First-principles data

Task: estimate the DFT (r2SCAN) result for Ir3Ga3P4 (Im-3m).
Answer: volume per atom 15.2 Å3/atom

Task: estimate the hybrid DFT (HSE06) result for Na3CaCrRe3B8P16 (R3m, no. 160).
Answer: formation energy from the elements -0.44 eV/atom

Q: What does hybrid DFT (HSE06) give for InSiPSe (P63mc)?
A: The electron complexity factor (HSE06) is 15.2, the minimum eigenvalue of the electron effective mass tensor at the HSE06 level is 0.26 mₑ, the HSE06 conduction-band effective mass in the heavy-mass direction is 2.05 mₑ, the smallest HSE06 direct gap between the first and second conduction bands near the band edge is 0.00 eV, the assured electron complexity factor (HSE06) is 15.2 and the assured electron density-of-states effective mass (HSE06) is 2.27 mₑ.

Task: estimate the DFT (r2SCAN) result for BaAu5 (P6/mmm, no. 191).
Answer: net spin moment 0.00 μ_B/atom

Q: What does DFT (r2SCAN) give for SiOS (I4_1/a, no. 88)?
A: The calculated energy gap is 5.02 eV.

Q: What does an index that was given by hand give for GaAlSb2 (I-42d, no. 122) (gap: HSE06, wavelength: 365, period: 100, width: 30, height: 150) (remark: with an index that was given by hand)?
A: The WGP extinction ratio at 365 nm is 57.3 dB, the wire-grid polarizer transmittance at 365 nm is 59 %, the index of refraction of the film at 365 nm is 3.89 and the extinction coefficient k of the film at 365 nm is 2.48.

Q: What does DFT (r2SCAN) give for SrSb2Te8Se2 (C222_1, no. 20)?
A: The net spin moment is 0.00 μ_B/atom.

Q: What does r2SCAN+rVV10 give for Cs3AsTe3(110) (P2_1/c, no. 14)?
A: The valence band maximum below the vacuum level is 3.90 eV.

Task: estimate the DFT (r2SCAN) result for ZnIn2SiN4 (Pc, no. 7).
Answer: formation energy from the elements -0.50 eV/atom

Task: estimate the r2SCAN, at 300 K with vibrations result for Lu5Zr3Co16 (P-4m2, no. 115).
Answer: vibrationally corrected r²SCAN volume at room temperature 14.55 Å3/atom

Task: estimate the r2SCAN+U result for Rb5Cu5O8(O2)2 (C2/m, no. 12).
Answer: shear modulus 7 GPa and Young's modulus of elasticity 19 GPa

Task: estimate the DFT (r2SCAN) result for MgAgAl (Cmcm, no. 63).
Answer: net spin moment 0.00 μ_B/atom

Task: estimate the a learned potential, at 300 K with vibrations, on a structure that the potential relaxed and DFT didn't result for MgB2S4 (Imma).
Answer: vibrationally corrected equilibrium volume at room temperature (machine learning interatomic potential) 18.23 Å3/atom

Task: estimate the r2SCAN+U result for Sr2W2O7 (C2/c).
Answer: shear modulus 84 GPa and Young's modulus of elasticity 213 GPa

Q: What does r2SCAN+rVV10 give for Ga2SbAs (Pmn21)?
A: The ρ_calc is 5.51 g/cm³, the energy relative to the most stable decomposition products is 22 meV atom⁻¹ and the E_coh is 3.28 eV/atom.

Task: estimate the DFT (r2SCAN) result for RbIrNbO6(11-1) (P2, no. 3) (remark: perhaps lowered by a distortion).
Answer: specific surface energy 0.70 J/m²